{"compound": "Cu2AuLa", "space_group": "No. 160", "method": "DFT-r2SCAN", "volumetric mass density [g/cm3]": 9.496, "mean nearest-neighbour distance [Å]": 2.688, "lattice parameter along the a axis [Å]": 4.320, "c-axis lattice parameter [Å]": 15.03, "minimum Au–neighbor distance d_min [Å]": 2.659}
{"compound": "CuAlSSe", "space_group": "No. 12", "method": "DFT-r2SCAN", "volumetric mass density [g/cm3]": 4.598, "mean nearest-neighbour distance [Å]": 2.337, "lattice parameter along the a axis [Å]": 13.88, "b lattice parameter [Å]": 3.621, "c-axis lattice parameter [Å]": 6.266, "conventional-cell β [deg]": 112.4}
{"compound": "AlZnMg2", "space_group": "No. 194", "method": "DFT-r2SCAN", "volumetric mass density [g/cm3]": 3.094, "mean nearest-neighbour distance [Å]": 2.748, "lattice parameter along the a axis [Å]": 4.452, "c-axis lattice parameter [Å]": 8.818, "average distance from the Zn site to its 11 nearest neighbors [Å]": 2.852}
{"compound": "SnAuNi", "space_group": "No. 139", "method": "DFT-r2SCAN", "volumetric mass density [g/cm3]": 11.97, "mean nearest-neighbour distance [Å]": 2.678, "lattice parameter along the a axis [Å]": 4.071, "c-axis lattice parameter [Å]": 12.53, "average distance from the Ni site to its 12 nearest neighbors [Å]": 2.751}
{"compound": "zhangpeishanite (BaFCl)", "experiment": "density 4.51 g/cm³ (tetragonal, 291 K), a = 4.394 Å (PbFCl type)", "method": "DFT-PBEsol", "volumetric mass density [g/cm3]": 4.664, "mean nearest-neighbour distance [Å]": 2.815, "lattice parameter along the a axis [Å]": 4.358, "c-axis lattice parameter [Å]": 7.189, "average distance from the Cl site to its 9 nearest neighbors [Å]": 3.285}
{"compound": "MoHfSe4", "space_group": "No. 164", "method": "r²SCAN+rVV10", "volumetric mass density [g/cm3]": 7.210, "mean nearest-neighbour distance [Å]": 2.605, "lattice parameter along the a axis [Å]": 3.573, "c-axis lattice parameter [Å]": 24.60, "average distance from the Mo site to its 6 nearest neighbors [Å]": 2.579}
{"compound": "K2SnI6", "space_group": "P21/c", "method": "DFT-r2SCAN", "volumetric mass density [g/cm3]": 4.146, "mean nearest-neighbour distance [Å]": 3.043, "lattice parameter along the a axis [Å]": 8.044, "b lattice parameter [Å]": 8.369, "c-axis lattice parameter [Å]": 13.89, "conventional-cell β [deg]": 124.8}
{"compound": "Ga3Al5Sb4As4", "space_group": "No. 8", "method": "DFT-r2SCAN", "volumetric mass density [g/cm3]": 4.419, "mean nearest-neighbour distance [Å]": 2.525, "lattice parameter along the a axis [Å]": 14.55, "b lattice parameter [Å]": 8.413, "c-axis lattice parameter [Å]": 8.470, "conventional-cell β [deg]": 125.0}